First-principles data

gaseous Ni(CO)4, name: tetracarbonylnickel by ωB97M-V//ωB97X-D3(BJ) → Ni 3d share of the orbital emptied by vertical ionization 71 %, C 2p share of the orbital emptied by vertical ionization 12 %, O 2p share of the orbital emptied by vertical ionization 8 %, C 2s share of the orbital emptied by vertical ionization 6 %, root-mean-square radius of the orbital emptied by vertical ionization 1.3 Å
gaseous Ni(CO)3(py), name: tricarbonyl(pyridine)nickel by ωB97M-V//ωB97X-D3(BJ) → Ni 3d share of the orbital emptied by vertical ionization 75 %, C 2p share of the orbital emptied by vertical ionization 11 %, O 2p share of the orbital emptied by vertical ionization 5 %, C 2s share of the orbital emptied by vertical ionization 5 %, root-mean-square radius of the orbital emptied by vertical ionization 1.3 Å
gaseous Ni(CO)2, name: dicarbonylnickel by ωB97M-V//ωB97X-D3(BJ) → Ni 3d share of the orbital emptied by vertical ionization 94 %, Ni 4s share of the orbital emptied by vertical ionization 4 %, root-mean-square radius of the orbital emptied by vertical ionization 0.8 Å
gaseous Ni(dmamp), name: (1-dimethylamino-2-methyl-2-propoxo)nickel by ωB97M-V//ωB97X-D3(BJ) → Ni 3d share of the orbital emptied by vertical ionization 75 %, O 2p share of the orbital emptied by vertical ionization 19 %, root-mean-square radius of the orbital emptied by vertical ionization 1.2 Å